Simulation summary

DFT (LDA) predicts that SnPb5S2Se4 (C2/m) (remark: doubtful: it includes the strain energy of another functional's geometry) has a formation energy referenced to the Immm phases of Pb3SSe2 and Sn3SSe2 of 2.363 meV atom⁻¹.